the trigonal Nb₂Ru (112̄0) surface (P3̄m1, #164) (4.5 Å film) was studied in HSE06 hybrid DFT, where its workfunction equals 4.4 eV.
A (100) slab of gallium antimonide (about 14 Å thick) was studied in vdW-DF-C09, where its workfunction equals 4.4 eV.
the monoclinic Sc₆Sb₅Te (010) surface (C2/m, #12) (6.2 Å film) was studied in DFT (PBEsol), where its workfunction equals 4.1 eV.
The (11-20) surface of EuCdPb (P63mc) (5.0 Å film) was studied in DFT (PBEsol), where its workfunction equals 3.6 eV.
the tetragonal Ag₂CuSnSe₄ (100) surface (I4̄2m, #121) (11.4 Å film) was studied in DFT (PBEsol), where its workfunction equals 4.9 eV.
Within WC, the (110) surface of VPt (P4/mmm) (13.2 Å film) is found to have a workfunction of 4.8 eV.
Within HSE06 hybrid DFT, the tetragonal TiNb₂ (001) surface (I4/mmm, #139) (9.6 Å film) is found to have a workfunction of 3.7 eV.
Within HSE06 hybrid DFT, the tetragonal TaCoCuAl (110) surface (P4mm, #99) (6.0 Å film) is found to have a workfunction of 4.5 eV.
Within HSE06 hybrid DFT, the (100) surface of Ag2Zn3Ga2 (C2/m) (4.3 Å film) is found to have a workfunction of 4.2 eV.
Within HSE06 hybrid DFT, the rhombohedral MgSc₂O (112̄0) surface (R3m, #160) (8.0 Å film) is found to have a workfunction of 3.3 eV.
Within HSE06 hybrid DFT, the tetragonal NbGa (001) surface (I4₁/amd, #141) (4.9 Å film) is found to have a workfunction of 3.8 eV.
the trigonal Pt₂NiCuAl₆ (112̄0) surface (P3m1, #156) (6.2 Å film) was studied in HSE06 hybrid DFT, where its workfunction equals 4.7 eV.
Within r2SCAN+rVV10, the (110) surface of Y2PdAg (P4/mmm) (5.0 Å film) is found to have a workfunction of 3.1 eV.
Within r2SCAN meta-GGA, the tetragonal MoAl₄ (100) surface (I4/m, #87) (6.5 Å film) is found to have a workfunction of 4.7 eV.
Within r2SCAN meta-GGA, a (101̄0) slab of RhPdAs (about 11 Å thick (on the ordered crystal's own axes), with Ni for the outermost Pd) is found to have a workfunction of 4.7 eV.
the tetragonal AgSn₄Se₅ (110) surface (I4/m, #87) (6.5 Å film) was studied in BEEF-vdW, where its workfunction equals 4.6 eV.